Computed values

The (0 0 1) facet of PdSr₂ in Pnma (19.3 Å slab) was studied in PBEsol, where its surface energy equals 0.5 J/m². The (100) surface of EuCrO3 in Pnma (8.1 Å film) was studied in PBEsol (remark: not the ground state), where its surface energy equals 1.3 J/m². The (1 0 0) facet of Sn₄FeMn in I422 (6.5 Å slab) was studied in HISS (remark: doubtful: it includes the strain energy of another functional's geometry), where its surface energy equals 0.9 J/m². The (112̄0) facet of CoRh₂Ru in R3̄m (7.9 Å slab) was studied in r2SCAN (remark: doubtful), where its surface energy equals 2.5 J/m².